Computed values

r2SCAN+rVV10 gives the reaction Si3H8(g) → SiH(SiH3)2* + H* (dissociative adsorption) at the two atoms of one dimer (bare Ge and bare Ge) on Ge(001)-(2×1):Cl surface, apart from the reacting sites (2.56 nm² cell) a zero-point correction to the activation barrier (from the adsorbed state) of -0.05 eV, a zero-point correction to the transition-state energy (relative to the separated reactants) of -0.02 eV, a zero-point correction to the adsorption energy before reaction of 0.03 eV and a zero-point correction to the reaction energy (from the separated reactants to the product) of 0.06 eV.